Simulation summary

DFT (PBEsol) predicts that Ta diffusion along the coincident-site Mo(110)/TiN(111) heterointerface (Ti-terminated TiN) (matched at 14:13 surface cells, rotated by 0.8°, TiN strained by 0.2% and -2.7%) (remark: the same calculation in r2SCAN missed its lab check; an idealized interface) has an E(substitutional Ta) − E(most stable Ta state there) of 0.00 eV and an energy of the Ta_Mo–v_Mo pair above the most favourable Ta configuration there of 2.82 eV.